amorphous SiO2/largely crystalline HfO2 with a mixed oxide layer of 50% Ac and 50% Sn by r2SCAN with HSE06's opening (remark: a learned potential made the glass) -> calculated slab gap 3.483 eV
Y/Ga2AsP (001) Schottky junction by r2SCAN -> interface energy -3.61 J/m²
amorphous MgSiO3 on Ge7Sn by r2SCAN (remark: a learned potential made the glass; this method failed its lab check) -> insulator density 2.592 g/cm³, insulator's optical permittivity 2.401
film of InAs (110) on ZnSnSb2 (110) by r2SCAN+rVV10 -> work of separation 1.31 J/m², shortest distance across 2.43 Å, interface dipole 0.01 eV
Nb4N5 on InGaP2(001) by r2SCAN with HSE06 band edges (remark: this method failed its lab check) -> electron barrier 0.93 eV, hole barrier 0.80 eV
Ag2SO4 (001) deposited on InN (10-10) by r2SCAN+rVV10 with HSE06 band edges -> valence offset (film less substrate) -0.13 eV, conduction offset (film less substrate) 2.35 eV
R-3m KErS2(0001) on P-421m BaS3(101) by r2SCAN+rVV10 with HSE06 band edges (remark: 4f levels left out) -> valence offset (film less substrate) -0.26 eV, conduction offset (film less substrate) 0.49 eV
PdIn/AlN (10-10) Schottky junction by r2SCAN with HSE06 band edges (remark: this method failed its lab check) -> electron barrier 3.02 eV, hole barrier 2.59 eV
film of PtSn2 (110) on PtS (110) by r2SCAN+rVV10 (remark: this method failed a lab check: work of separation) -> work of separation 1.32 J/m²
film of ScAl3 (111) on TbZn (111) by r2SCAN+rVV10 -> work of separation 2.35 J/m², shortest distance across 2.61 Å, contact potential 0.53 eV
monoclinic HfO2 (11-1) with a Co2B (110) overlayer by r2SCAN+rVV10 with HSE06 band edges (remark: this method failed a lab check: a barrier's change between two metals on one substrate) -> electron barrier 1.79 eV, hole barrier 3.87 eV
interface of GaN with InAlN (6.25% In) on a (0001) Al0.4375Ga0.5625N substrate by HSE06+SOC (remark: this method failed a lab check: barrier for holes) -> hole barrier from the first layer into the second 0.671 eV